{"compound": "TaNbCN", "space_group": "R3m", "method": "DFT (PBE)", "density of states within about 0.2 eV of the Fermi level [states/eV per atom]": 0.295, "mean Fermi velocity [10⁵ m/s]": 7.874}
{"compound": "intermetallic BeHg2", "space_group": "Amm2", "system": "keeping the BeZn2 lattice", "method": "TPSS", "density of states within about 0.2 eV of the Fermi level [states/eV per atom]": 0.189}
{"compound": "Nb2V2CN3", "space_group": "Cm", "method": "r2SCAN+D3(BJ)", "density of states within about 0.2 eV of the Fermi level [states/eV per atom]": 0.431}
{"compound": "CaCuP (calcium copper phosphide)", "space_group": "P63/mmc", "system": "(0001) plane strained biaxially by +0.5%", "method": "DFT (PBEsol)", "density of states within about 0.2 eV of the Fermi level [states/eV per atom]": 0.154, "energy relative to the unstrained cell [meV/atom]": 0.497}